Simulation summary

compound, symmetry, case, method, remark, result, experiment
MoSeS, C2/m, +2% biaxial strain in the (100) plane, GFN1-xTB (tight binding), doubtful: it relaxed to a cell whose proportions differ from the given one's by over 8%, harmonic mean of the directional hole effective masses 1.281 mₑ; strain energy 7.825 meV atom⁻¹; direction-averaged in-plane stress σip (positive for tension) 3.184 GPa, -
In3Al2BN6, Cm, -, DFT-PBE, doubtful, harmonic mean of the directional hole effective masses 0.460 mₑ, -
GeSi₂N₄, Cc, +2% biaxial strain parallel to (001), GFN1-xTB (tight binding), doubtful, harmonic mean of the directional hole effective masses 2.465 mₑ, -
TaLi₇S₆, R3, -, LAK, -, harmonic mean of the directional hole effective masses 0.529 mₑ, -
ordered Hf₀.₅Zr₀.₂₅Ti₀.₂₅S₂, P4̄2m, -, DFT (LDA), doubtful, harmonic mean of the directional hole effective masses 0.728 mₑ, -
ZnI₂ (zinc iodide), P4₂/nmc, -, rVV10, doubtful, harmonic mean of the directional hole effective masses 0.601 mₑ, -
GaAl3Sb4, Cc, -, DFT (LDA), -, harmonic mean of the directional hole effective masses 0.123 mₑ, -
CdPb₂I₆, P3m1, -, DFT (LDA), -, harmonic mean of the directional hole effective masses 0.783 mₑ, -
TiSi₄C₅, R3m, -1% biaxial strain parallel to (0001), GFN1-xTB (tight binding), -, harmonic mean of the directional hole effective masses 1.274 mₑ; strain energy 3.191 meV atom⁻¹; direction-averaged in-plane stress σip (positive for tension) -4.593 GPa, -
Al₅In₂P₇, R3m, keeping the In₂Ga₅P₇ lattice, DFT-PBEsol, -, harmonic mean of the directional hole effective masses 0.355 mₑ, -
GaInO₃ II, -, "ε_[0001] = +3%, uniaxial", DFT (LDA), -, harmonic mean of the directional hole effective masses 1.731 mₑ, -
ordered Ge₀.₅Si₀.₅O₂, P2₁/c, "ε_[010] = +1%, uniaxial", DFT-PBEsol, -, "harmonic mean of the directional hole effective masses 1.288 mₑ; strain energy 0.631 meV atom⁻¹; uniaxial stress (+ tensile, − compressive) 2.460 GPa", -
kyanite (Al₂SiO₅), -, -, DFT-r2SCAN, -, harmonic mean of the directional hole effective masses 2.408 mₑ, -
Al₂Ga₂In₃P₇, R3m, -, DFT-PBE, -, harmonic mean of the directional hole effective masses 0.248 mₑ, -
AlB₃N₄, Imm2, 1 GPa, GFN1-xTB (tight binding), doubtful: it relaxed to a cell whose proportions differ from the given one's by over 8%, harmonic mean of the directional hole effective masses 1.346 mₑ, -
Ba2PbZr3O9, P4/mmm, at 7.5 GPa, DFT-PBEsol, doubtful, harmonic mean of the directional hole effective masses 1.558 mₑ, -
ordered Sn₀.₅Ge₀.₅O₂, Pmn2₁, +1% biaxial strain parallel to (010), DFT-PBE, -, harmonic mean of the directional hole effective masses 1.626 mₑ; strain energy 1.897 meV atom⁻¹; direction-averaged in-plane stress σip (positive for tension) 2.833 GPa, -
ordered Rb₀.₄K₀.₆Cl, C2/m, "+2% biaxial strain parallel to (001), zero out-of-plane strain", DFT-PBEsol, doubtful, harmonic mean of the directional hole effective masses 1.418 mₑ, -
TaPb₂YO₆, Amm2, -, DFT-PBE, -, harmonic mean of the directional hole effective masses 0.765 mₑ, -
Ga₂Sc₅N₇, R3̄m, -, DFT-PBE, -, harmonic mean of the directional hole effective masses 0.604 mₑ, -
ordered W₀.₅Mo₀.₅Se₂, -, "sheet, uniaxial strain of +0.75% parallel to the shortest primitive vector", DFT-PBEsol, -, harmonic mean of the directional hole effective masses 0.538 mₑ; strain energy 0.586 meV atom⁻¹; 2D uniaxial stress σ (positive in tension) 0.837 N/m, -
CdBaC₂O₆, R3̄m, -, LAK, -, harmonic mean of the directional hole effective masses 2.063 mₑ, -
ordered AlTe₀.₂₅Se₀.₃₇₅S₀.₃₇₅, Cm, "-2.25% biaxial strain parallel to (100), zero out-of-plane strain", r2SCAN+D3(BJ), -, harmonic mean of the directional hole effective masses 0.364 mₑ; strain energy 10.71 meV atom⁻¹; direction-averaged in-plane stress σip (positive for tension) -3.116 GPa, -
columbite titanium dioxide, -, "ε_[010] = -1%, uniaxial", GFN1-xTB (tight binding), -, "harmonic mean of the directional hole effective masses 1.028 mₑ; strain energy 0.537 meV atom⁻¹; uniaxial stress (+ tensile, − compressive) -1.835 GPa", "unstrained TiO2 (anatase, I41/amd): hole mass 0.8 m_e"